Simulation summary

[DFT (LDA)] Al3P2As(11-20) (P3m1), 5.9 Å thick layer: theoretical lowest direct band-gap energy E_dir = 0.369 eV
[vdW-DF-cx] W2B (I4/mcm), neutral H interstitial, 24-atom cell: DOS within ~0.4 eV of EF = 0.515 states/eV per atom
[AM05] rock salt zirconium nitride, point defect P_N, sublattice concentration 1/16: DOS within ~0.4 eV of EF = 0.328 states/eV per atom
[DFT (PBE)] Co2AlO4 (Fd-3m): highest spin magnetic moment among all atomic sites = 2.745 μ_B
[DFT (LDA)] GeSe2 (I-42d), (110) surface, 6.4 Å film: conduction band minimum below the vacuum level = 4.5 eV
[DFT (LDA)] rhombohedral graphite (C) (R-3m), sheet, 4 layers: energy of cleavage = 0.1 J/m2
[PET-MAD-S 1.6 (machine-learned potential)] ordered Ta0.5Nb0.5P2(010) (Cm), 8.1 Å thick layer: γ_surf = 2.1 J/m2
[DFT (LDA)] ordered Si0.375Ge0.625 (P-43m): S-wave velocity of the polycrystalline material = 3.696 km/s, Debye temperature ΘD from the average sound velocity = 441.3 K
[DFT (LDA)] ordered W0.5Mo0.5N(10-10) (P-3m1), 4.9 Å thick layer (remark: doubtful): DOS within ~0.2 eV of EF = 0.441 states/eV per atom
[PBE+D3] In2NP(11-20) (P3m1), 3.9 Å thick layer (remark: doubtful: it includes the strain energy of another functional's geometry): γ_surf = 0.5 J/m2
[PBE+U] NaLiCr2F8 (Immm): reciprocal of the direction-averaged inverse hole effective mass = 4.787 m_0, highest spin magnetic moment among all atomic sites = 2.949 μ_B
[SevenNet-0 (machine-learned potential)] NiSnSb2 (R3m): lowest optical phonon frequency at Γ (imaginary shown as negative) = 34.18 cm^-1
[optB88-vdW] CrB-type calcium monosilicide: DOS within ~0.2 eV of EF = 0.432 states/eV per atom
[r²SCAN+rVV10] Ti3Nb2N5(001) (Immm), 7.6 Å thick layer (remark: doubtful: it includes the strain energy of another functional's geometry): γ_surf = 3.0 J/m2
[r²SCAN+SOC] YRu2P2(100) (I4/mmm), 6.0 Å thick layer: workfunction = 4.2 eV
[DFT (r2SCAN)] Sc3BiO4Se2 (Amm2) (remark: doubtful: it includes the strain energy of another functional's geometry): enthalpy of formation = -2.6 eV per atom
[DFT (PBEsol)] gallium tantalate (I4_1/amd): lattice parameter a = 6.427 Å, unit cell dimension c = 6.401 Å, mass density = 7.905 g/cc, avg. NN distance rNN = 1.844 Å, minimum interatomic distance = 1.810 Å
[LAK] Li6AsPO8 (Pm) (remark: doubtful: it includes the strain energy of another functional's geometry): formation energy referenced to the Pmn21 phases of Li3PO4 and Li3AsO4 = 2.383 meV/atom
[vdW-DF-cx] Pt4O4SeS3 (P3m1) (remark: doubtful: the gap is so narrow that the bands may be inverted): electron band mass = 0.53 m_0
[r²SCAN+D3(BJ)] cadmium chloride (P-4m2), 2D sheet, 1-layer-thick film: conduction band minimum below the vacuum level = 4.1 eV
[DFT (PBE)] ordered Sn0.5Ge0.5O2(010) (P2_1/c), 7.0 Å thick layer: VBM depth below vacuum = 8.0 eV
[DFT (LDA)] YP (Fm-3m), (001) surface, 11.2 Å film: γ_surf = 0.9 J/m2
[SCAN] ordered SiAs0.5P0.5, 2D sheet: theoretical maximum gap around the Fermi energy = 2.089 eV, theoretical HOMO-LUMO gap = 2.089 eV
[rev-vdW-DF2] HfNbCN (R3m), (11-20) surface, 4.7 Å film: workfunction = 4.0 eV